Calculated properties

Compound, Space group, System, Functional, Remark, Frequency of the lowest Γ-point optical mode (negative values denote imaginary frequencies) [1/cm]
C₈H₂₈F₁₀N₄O₂Ti₂, P2₁/c, P = 2.5 GPa, MACE-MPA-0 (machine-learned potential), not the ground state, 17.79
Co₃Pt₂Cu₂, C2/m, -, MACE-MPA-0 (machine-learned potential), -, 79.75
ordered Ba₀.₇₅Ca₀.₂₅Te, P4/mmm, -, DFT-PBEsol, -, 30.07
UCoSb2, P4/nmm, -, DFT-PBEsol, not the ground state, 36.95
Zr₃Bi₂Sn, Cmcm, -, DFT-HSE06, -, 30.71
Sn₅Si₄C₃, Pm, -, PET-OMat-S (machine-learned potential), -, 55.13
TiIr₄Ge₃, I4/mmm, -, DFT-HSE06, -, -101.0
AgPd2Zn, P4/mmm, started as P4/mmm, optB88-vdW, -, 102.0
Ba₂PtNi₃, R3̄m, -, DFT-HSE06, -, 62.16
Ga₆AlN₃As₄, Imm2, -, PET-MAD-S 1.6 (machine-learned potential), -, 55.35
CoCuAl, Imma, -, EAM (force field), -, 11.22
COSe, R3m, +4.5% isotropic strain within the (101̄0) plane, r²SCAN+D3(BJ), -, 76.49
TaW₇, I4/mmm, -, DFT-r2SCAN, -, 129.5
ordered Ti₂Te₂.₅S₀.₅, C2/m, -, PET-MAD-S 1.6 (machine-learned potential), -, 52.99
Re₂CrMn₃, R3̄m, -, PET-OMat-S (machine-learned potential), -, 123.6
GePTe₃, R3̄, -, MACE-MPA-0+D3(BJ) (machine-learned potential), -, 53.62